Calculated properties

the reaction Ir(EtCp)(chd)* + O* → Ir(cyclo[CH2CHCHCHCHCH])(EtCp)* + OH* on Ir(111) precovered with 7.4 O per nm², 1.61 nm² cell, chd: 1,3-cyclohexadiene | optB88-vdW//rev-vdW-DF2 (remark: the same calculation in rev-vdW-DF2 missed its lab check on clean surfaces' barriers; the barrier may be too high, as the path starts above the reactants' lowest state; it binds differently on the clean surface; the clean surface's cell may differ in width) | TS energy shift, covered minus clean surface, gas-referenced 0.27 eV
the reaction SiH2I2* → SiHI2* + H* on Si-terminated tetragonal MoSi2(112) precovered with 12.1 O per nm², 1.24 nm² cell | optB88-vdW//rev-vdW-DF2 (remark: the same calculation in rev-vdW-DF2 missed its lab check on clean surfaces' barriers; the layer has a lower arrangement that the search missed; the surface itself rearranges; may include a further rebuilding of the surface; it binds differently on the clean surface) | TS energy shift, covered minus clean surface, gas-referenced 0.63 eV
reaction H2* → 2 H* on Ni/Si-terminated NiSi(111) precovered with 5.2 H per nm², 1.16 nm² cell | rev-vdW-DF2 (remark: this method missed its lab check on clean surfaces' barriers; the layer rearranges into a higher form than its reference, and a lower one may exist; the search may have missed a lower arrangement of the layer; it binds differently on the clean surface) | TS energy shift, covered minus clean surface, gas-referenced 0.38 eV
reaction Al(CH3)3* → Al(CH3)2* + CH3* on Al-terminated RuAl(100) precovered with 2.5 acac per nm², 1.61 nm² cell, acac: acetylacetonate | rev-vdW-DF2 (remark: this method missed its lab check on clean surfaces' barriers; it binds differently on the clean surface; the clean surface's cell may differ in width) | TS energy shift, covered minus clean surface, gas-referenced 0.54 eV
bond cleavage in TiF4* giving TiF3* + F* on Si-terminated C54-TiSi2(111) after preadsorption of 17.6 Ti atoms nm⁻², 1.36 nm² cell | RPBE//rev-vdW-DF2 (remark: the saddle has no imaginary mode on a rigid slab; it binds differently on the clean surface) | TS energy shift, covered minus clean surface, gas-referenced -3.94 eV
reaction Sc(CH3NC(CH3)NCH2)* → Sc* + CH3NC(CH3)NCH2* on Al/Sc-terminated Al3Sc(111) precovered with 12.1 N per nm², 1.16 nm² cell | optB88-vdW//rev-vdW-DF2 (remark: the same calculation in rev-vdW-DF2 missed its lab check on clean surfaces' barriers; the layer has a lower arrangement that the search missed; the surface itself rearranges; counts from the reactant's rearranged layer; the top may be too high, as its layer is in a higher form than the reactant's; may include a further rebuilding of the surface; only an estimate, as no saddle converged; it binds differently on the clean surface; the clean surface's value is doubtful) | TS energy shift, covered minus clean surface, gas-referenced -2.22 eV
reaction cyclo[C(CCH)CHCHCHCHCH]* → cyclo[C(CCH)CCHCHCHCH]* + H* on Mo(110) precovered with 10.7 O per nm², 1.12 nm² cell | r²SCAN+rVV10//rev-vdW-DF2 (remark: the same calculation in rev-vdW-DF2 missed its lab check on clean surfaces' barriers; the layer has a lower arrangement that the search missed; the layer rearranges into a higher form than its reference, and a lower one may exist) | TS energy shift, covered minus clean surface, gas-referenced 2.47 eV
the reaction Rh(acac)3* → Rh(acac)2* + acac* on Rh(111) precovered with 2.5 CH3 per nm², 1.57 nm² cell, acac: acetylacetonate | optB88-vdW//rev-vdW-DF2 (remark: the same calculation in rev-vdW-DF2 missed its lab check on clean surfaces' barriers; the layer rearranges into a higher form than its reference, and a lower one may exist; the search may have missed a lower arrangement of the layer; DFT didn't follow the whole path; the saddle is mainly another motion than the bond's breaking; the clean surface's value is doubtful) | TS energy shift, covered minus clean surface, gas-referenced 0.10 eV
reaction Ru(C2H5)Cp(CO)2* + O* → Ru(CH3CH)Cp(CO)2* + OH* on Ru(0001) precovered with 7.5 O per nm², 1.59 nm² cell | optB88-vdW//rev-vdW-DF2 (remark: the same calculation in rev-vdW-DF2 missed its lab check on clean surfaces' barriers; the clean surface's cell may differ in width) | TS energy shift, covered minus clean surface, gas-referenced 1.54 eV
reaction Cu(acac)2* → Cu(CH3C(O)CHC(CH2)O)(acac)* + H* on Al-terminated θ-CuAl2(001) precovered with 2.7 CH3CH(CH2)CH3 per nm², 1.83 nm² cell, acac: acetylacetonate | RPBE//rev-vdW-DF2 (remark: the surface itself rearranges; the search may have missed a lower arrangement of the layer; the clean surface was searched harder than the layer) | TS energy shift, covered minus clean surface, gas-referenced 2.56 eV
reaction Al(CH3)3* → Al(CH3)2* + CH3* on Al/Ni-terminated NiAl(110) precovered with 1.2 iPr-amd per nm², 1.64 nm² cell, iPr-amd: N,N'-diisopropylacetamidinate | optB88-vdW//rev-vdW-DF2 (remark: the same calculation in rev-vdW-DF2 missed its lab check on clean surfaces' barriers; the saddle has no imaginary mode on a rigid slab; the clean surface's cell may differ in width) | TS energy shift, covered minus clean surface, gas-referenced 0.43 eV
reaction H2* → 2 H* on Si-terminated CoSi2(111) precovered with 13.5 Si per nm², 1.12 nm² cell | rev-vdW-DF2 (remark: this method missed its lab check on clean surfaces' barriers; the saddle has no imaginary mode on a rigid slab; the clean surface was searched harder than the layer; the clean surface's value is doubtful) | TS energy shift, covered minus clean surface, gas-referenced 0.09 eV
reaction SiH2I2* → SiH2I* + I* on Si-terminated PtSi(011) (axes b < a < c) precovered with 3.8 CH2CHCH2 per nm², 1.58 nm² cell | r²SCAN+rVV10//rev-vdW-DF2 (remark: the same calculation in rev-vdW-DF2 missed its lab check on clean surfaces' barriers; the barrier may be too high, as the path starts above the reactants' lowest state; it binds differently on the clean surface) | TS energy shift, covered minus clean surface, gas-referenced 1.11 eV
reaction SiCl* + H* → HCl* + Si* on Co/Si-terminated CoSi(100) precovered with 16.2 Si per nm², 1.17 nm² cell | rev-vdW-DF2 (remark: this method missed its lab check on clean surfaces' barriers; the barrier may be far too high, as the path may not begin at the reactant's lowest pose; the surface itself rearranges; the layer rearranges into a lower form than its reference; the layer is metastable; it binds differently on the clean surface) | TS energy shift, covered minus clean surface, gas-referenced 0.37 eV